DFT-PBEsol run on InScGaAlSe6 in R3 (remark: doubtful) finished: mean electron effective mass = 0.14 m_e
DFT-r2SCAN run on NaBaHfBiO₆ in #216, -2.25% uniaxial strain along [110] (remark: doubtful) finished: mean electron effective mass = 0.36 m_e
DFT (LDA) run on PbSnBr₄ in #166 finished: mean electron effective mass = 0.38 m_e
DFT-r2SCAN run on YSc2InN4 in P2/m, +3.6% biaxial strain in the (001) plane, other dimensions held finished: mean electron effective mass = 0.35 m_e
DFT-PBEsol run on Ga₃P₂As in #44 (remark: doubtful) finished: mean electron effective mass = 0.08 m_e
DFT-r2SCAN run on ordered Cd₀.₂₅Hg₀.₂₅Zn₀.₅S in #156, -2% biaxial strain in the (0001) plane finished: mean electron effective mass = 0.13 m_e
PBE+D3 run on silica in #5 finished: mean electron effective mass = 1.36 m_e; vs experiment: SiO2 (amorphous): electron mass 0.5 m_e (film, tunnelling effective mass, thermally grown thin oxide, Fowler-Nordheim tunnelling)
optB88-vdW run on ZnSiSe3 in Cm, at 1 GPa (remark: doubtful) finished: mean electron effective mass = 1.01 m_e